Computed values

DFT-r2SCAN gives Cr9CoB6 (space group I4/m) a maximum spin moment within an atomic sphere of 1.56 μB.

r2SCAN+U gives monoclinic LiMn2O10P3 (space group P2_1/m) a maximum spin moment within an atomic sphere of 4.25 μB, a mean spin splitting ⟨ΔEs⟩ of the filled bands (topmost 1 eV) of 0.005 eV, an average spin splitting in the lowest 1 eV of unoccupied states of 0.005 eV and an energy difference E_non-AM − EAM between the most stable non-altermagnetic and altermagnetic orders of 0.0 meV per magnetic atom.

DFT-r2SCAN predicts that orthorhombic Co2FeLa2 (space group Immm) has a maximum spin moment within an atomic sphere of 2.83 μB.

DFT-r2SCAN gives monoclinic AmBa4O12Ru3 (space group C2/m) a maximum spin moment within an atomic sphere of 4.81 μB.

DFT-r2SCAN predicts that NaReO2F2 (space group Cmcm) has a maximum spin moment within an atomic sphere of 0.26 μB.